First-principles data

With r2SCAN, we obtain for the (20-21) surface of W2PN (P-6m2) a surface energy per unit area of 1.77 J/m^2.
With r²SCAN+U, we obtain for Ca3WO6(01-12) (R-3, no. 148) a surface energy per unit area of 1.09 J/m^2.
Calculations on the (11-2) surface of La2MnHfO6 (P21/c) with r²SCAN+U yield a surface energy per unit area of 1.17 J/m^2.
Calculations on TiNb6Al(32-51) (R-3m, no. 166) with PBEsol yield a surface energy per unit area of 2.45 J/m^2.
With r²SCAN+rVV10, we obtain for MgTeS3(10-17) (R3c, no. 161) a surface energy per unit area of 0.40 J/m^2.
With r2SCAN, we obtain for GdTaO3(10-2) (P2_1, no. 4) a surface energy per unit area of 1.73 J/m^2.
Calculations on Na2BaO(001) (P4/nmm, no. 129) with r2SCAN yield a surface energy per unit area of 0.15 J/m^2.
With r2SCAN, we obtain for Cs2TiSnW2O8(AsO4)2(001) (P1, no. 1) (remark: may be polar) a surface energy per unit area of 0.29 J/m^2.
With r2SCAN, we obtain for Ta8MoGa2Sn(201) (C2/c, no. 15) a surface energy per unit area of 2.42 J/m^2.
With r2SCAN, we obtain for the (110) surface of Mg2SiO4 (Fd-3m) a surface energy per unit area of 1.94 J/m^2.
Calculations on MgGeTe2(10-14) (R-3m, no. 166) with r²SCAN+rVV10 yield a surface energy per unit area of 0.36 J/m^2.
Calculations on Gd2CoIrB4(111) (P2_1/m, no. 11) with r²SCAN+rVV10 yield a surface energy per unit area of 2.23 J/m^2.